With r2SCAN+U, we obtain for Li2V3O5 (P41) a max. AM spin splitting of 0.23 eV, an avg. altermagnetic splitting ΔE_avg of 0.037 eV and an E(lowest non-altermagnetic order) − E(lowest altermagnetic order) of 31.9 meV per magnetic atom.
Calculations on the (21-31) surface of CoFe4Nb2Zr (R3m) with DFT (r2SCAN) yield a surface energy per unit area of 2.58 J/m2.
Calculations on LiFe3Ni3SiP3 (P-6m2) with DFT (r2SCAN) yield a modulus of elasticity in shear of 76 GPa and a Young modulus of 195 GPa.
Calculations on B2Ge2O7 (C2/m) with DFT (r2SCAN) yield a ρ_calc of 4.97 g/cm3, a formation energy with respect to competing phases of 147 meV/atom and a cohesive energy per atom of 5.64 eV atom⁻¹.